Task: estimate the DFT-r2SCAN result for Ti3WNi2 (space group P4/mmm).
Answer: volume-normalized absorption cross section of a small nanosphere in water (400–700 nm) 12 μm²/μm³ and volume-normalized absorption cross section of a small nanosphere in water (700–1350 nm) 4.8 μm²/μm³

Task: estimate the r2SCAN+rVV10 result for Sr2AgBi2 (space group C2/m).
Answer: volume-normalized absorption cross section of a small nanosphere in water (400–700 nm) 16 μm²/μm³ and volume-normalized absorption cross section of a small nanosphere in water (700–1350 nm) 5.0 μm²/μm³

Task: estimate the r2SCAN+U+rVV10 result for Cs2AgCuBr4Cl2 (space group I4/mmm).
Answer: volume-normalized absorption cross section of a small nanosphere in water (400–700 nm) 18 μm²/μm³ and volume-normalized absorption cross section of a small nanosphere in water (700–1350 nm) 22 μm²/μm³

Q: What does DFT-r2SCAN give for Pd8Ag (space group I4/mmm)?
A: The volume-normalized absorption cross section of a small nanosphere in water (400–700 nm) is 17 μm²/μm³ and the volume-normalized absorption cross section of a small nanosphere in water (700–1350 nm) is 3.4 μm²/μm³.

Task: estimate the DFT-r2SCAN result for Ca2Cu2Sn (space group Immm).
Answer: volume-normalized absorption cross section of a small nanosphere in water (400–700 nm) 23 μm²/μm³ and volume-normalized absorption cross section of a small nanosphere in water (700–1350 nm) 3.7 μm²/μm³

Task: estimate the DFT-r2SCAN result for Pt4AgZn8 (space group Pmm2).
Answer: volume-normalized absorption cross section of a small nanosphere in water (400–700 nm) 18 μm²/μm³ and volume-normalized absorption cross section of a small nanosphere in water (700–1350 nm) 4.7 μm²/μm³

Q: What does DFT-r2SCAN give for PdAuSb4 (space group P21/c)?
A: The volume-normalized absorption cross section of a small nanosphere in water (400–700 nm) is 9.6 μm²/μm³ and the volume-normalized absorption cross section of a small nanosphere in water (700–1350 nm) is 3.1 μm²/μm³.

Task: estimate the DFT-r2SCAN result for Co2NiPtN (space group P4/mmm).
Answer: volume-normalized absorption cross section of a small nanosphere in water (400–700 nm) 16 μm²/μm³ and volume-normalized absorption cross section of a small nanosphere in water (700–1350 nm) 4.4 μm²/μm³

Task: estimate the DFT-r2SCAN result for RuZn3 (space group I4/mmm).
Answer: volume-normalized absorption cross section of a small nanosphere in water (400–700 nm) 13 μm²/μm³ and volume-normalized absorption cross section of a small nanosphere in water (700–1350 nm) 6.4 μm²/μm³

Q: What does DFT-r2SCAN give for Sr2Au3P (space group Fmmm)?
A: The volume-normalized absorption cross section of a small nanosphere in water (400–700 nm) is 23 μm²/μm³ and the volume-normalized absorption cross section of a small nanosphere in water (700–1350 nm) is 4.0 μm²/μm³.

Q: What does DFT-r2SCAN give for CaCuP2 (space group Cmcm)?
A: The volume-normalized absorption cross section of a small nanosphere in water (400–700 nm) is 20 μm²/μm³ and the volume-normalized absorption cross section of a small nanosphere in water (700–1350 nm) is 4.7 μm²/μm³.

Task: estimate the DFT-r2SCAN result for Rh2Al (space group Pnma).
Answer: volume-normalized absorption cross section of a small nanosphere in water (400–700 nm) 13 μm²/μm³ and volume-normalized absorption cross section of a small nanosphere in water (700–1350 nm) 3.3 μm²/μm³

Q: What does DFT-r2SCAN give for dimolybdenum nitride (space group R-3m)?
A: The volume-normalized absorption cross section of a small nanosphere in water (400–700 nm) is 8.3 μm²/μm³ and the volume-normalized absorption cross section of a small nanosphere in water (700–1350 nm) is 3.1 μm²/μm³.

Task: estimate the DFT-r2SCAN result for Rh3PdB2 (space group Pm).
Answer: volume-normalized absorption cross section of a small nanosphere in water (400–700 nm) 19 μm²/μm³ and volume-normalized absorption cross section of a small nanosphere in water (700–1350 nm) 4.8 μm²/μm³

Q: What does DFT-r2SCAN give for Mg8Pd2In (space group C2/m)?
A: The volume-normalized absorption cross section of a small nanosphere in water (400–700 nm) is 11 μm²/μm³ and the volume-normalized absorption cross section of a small nanosphere in water (700–1350 nm) is 2.1 μm²/μm³.

Task: estimate the DFT-r2SCAN result for MgMn3Fe3P4 (space group P-6m2).
Answer: volume-normalized absorption cross section of a small nanosphere in water (400–700 nm) 13 μm²/μm³ and volume-normalized absorption cross section of a small nanosphere in water (700–1350 nm) 4.6 μm²/μm³

Task: estimate the DFT-r2SCAN result for CoPtSi4 (space group R-3m).
Answer: volume-normalized absorption cross section of a small nanosphere in water (400–700 nm) 14 μm²/μm³ and volume-normalized absorption cross section of a small nanosphere in water (700–1350 nm) 10 μm²/μm³

Task: estimate the DFT-r2SCAN result for CaMgGa3 (space group I-4m2).
Answer: volume-normalized absorption cross section of a small nanosphere in water (400–700 nm) 11 μm²/μm³ and volume-normalized absorption cross section of a small nanosphere in water (700–1350 nm) 5.6 μm²/μm³

Task: estimate the DFT-r2SCAN result for VIrB3 (space group Cmcm).
Answer: volume-normalized absorption cross section of a small nanosphere in water (400–700 nm) 11 μm²/μm³ and volume-normalized absorption cross section of a small nanosphere in water (700–1350 nm) 4.3 μm²/μm³

Q: What does DFT-r2SCAN give for C15 YFe2 (space group Fd-3m)?
A: The volume-normalized absorption cross section of a small nanosphere in water (400–700 nm) is 16 μm²/μm³ and the volume-normalized absorption cross section of a small nanosphere in water (700–1350 nm) is 4.6 μm²/μm³.

Task: estimate the DFT-r2SCAN result for Hf3TiP4 (space group P3m1).
Answer: volume-normalized absorption cross section of a small nanosphere in water (400–700 nm) 17 μm²/μm³ and volume-normalized absorption cross section of a small nanosphere in water (700–1350 nm) 5.3 μm²/μm³

Task: estimate the DFT-r2SCAN result for Cu5Al (space group C2/m).
Answer: volume-normalized absorption cross section of a small nanosphere in water (400–700 nm) 28 μm²/μm³ and volume-normalized absorption cross section of a small nanosphere in water (700–1350 nm) 0.83 μm²/μm³

Q: What does DFT-r2SCAN give for Sc6GeP2S3 (space group C2/m)?
A: The volume-normalized absorption cross section of a small nanosphere in water (400–700 nm) is 16 μm²/μm³ and the volume-normalized absorption cross section of a small nanosphere in water (700–1350 nm) is 12 μm²/μm³.

Task: estimate the DFT-r2SCAN result for LaMgRh2Ga2 (space group P-3m1).
Answer: volume-normalized absorption cross section of a small nanosphere in water (400–700 nm) 22 μm²/μm³ and volume-normalized absorption cross section of a small nanosphere in water (700–1350 nm) 5.3 μm²/μm³

Q: What does DFT-r2SCAN give for Cs2KZnF6 (space group Fm-3m)?
A: The volume-normalized absorption cross section of a small nanosphere in water (400–700 nm) is 11 μm²/μm³ and the volume-normalized absorption cross section of a small nanosphere in water (700–1350 nm) is 3.3 μm²/μm³.

Q: What does DFT-r2SCAN give for ScRh4Sn2 (space group R-3m)?
A: The volume-normalized absorption cross section of a small nanosphere in water (400–700 nm) is 15 μm²/μm³ and the volume-normalized absorption cross section of a small nanosphere in water (700–1350 nm) is 5.2 μm²/μm³.

Q: What does DFT-r2SCAN give for LaPtIn (space group P-62m)?
A: The volume-normalized absorption cross section of a small nanosphere in water (400–700 nm) is 18 μm²/μm³ and the volume-normalized absorption cross section of a small nanosphere in water (700–1350 nm) is 5.8 μm²/μm³.

Task: estimate the DFT-r2SCAN result for Mg5TiPd6 (space group Cmmm).
Answer: volume-normalized absorption cross section of a small nanosphere in water (400–700 nm) 21 μm²/μm³ and volume-normalized absorption cross section of a small nanosphere in water (700–1350 nm) 4.6 μm²/μm³

Q: What does DFT-r2SCAN give for Ce2PO2 (space group P-3m1)?
A: The volume-normalized absorption cross section of a small nanosphere in water (400–700 nm) is 19 μm²/μm³ and the volume-normalized absorption cross section of a small nanosphere in water (700–1350 nm) is 1.7 μm²/μm³.

Task: estimate the r2SCAN+rVV10 result for Ba2Pd2SbAs (space group P-6m2).
Answer: volume-normalized absorption cross section of a small nanosphere in water (400–700 nm) 30 μm²/μm³ and volume-normalized absorption cross section of a small nanosphere in water (700–1350 nm) 7.3 μm²/μm³

Q: What does DFT-r2SCAN give for Ru5GaAl6 (space group Immm)?
A: The volume-normalized absorption cross section of a small nanosphere in water (400–700 nm) is 16 μm²/μm³ and the volume-normalized absorption cross section of a small nanosphere in water (700–1350 nm) is 4.7 μm²/μm³.

Q: What does DFT-r2SCAN give for YbPtGe (space group Pnma)?
A: The volume-normalized absorption cross section of a small nanosphere in water (400–700 nm) is 20 μm²/μm³ and the volume-normalized absorption cross section of a small nanosphere in water (700–1350 nm) is 7.4 μm²/μm³.